Formula  Space group  System  Functional  Separation of the hafnium–nitrogen neighbours most extended by the load when sheared to 0% strain [angstrom]  Separation of the hafnium–nitrogen neighbours most extended by the load when sheared to 1.4% strain [angstrom]  Separation of the hafnium–nitrogen neighbours most extended by the load when sheared to 3.5% strain [angstrom]  Separation of the hafnium–nitrogen neighbours most extended by the load when sheared to 7% strain [angstrom]  Separation of the hafnium–nitrogen neighbours most extended by the load when sheared to 10.5% strain [angstrom]  Separation of the hafnium–nitrogen neighbours most extended by the load when sheared to 14% strain [angstrom]
HfN  No. 225  under (001)[110] shear, all other stress components relaxed  DFT (r2SCAN)  2.261  2.262  2.263  2.268  2.279  2.294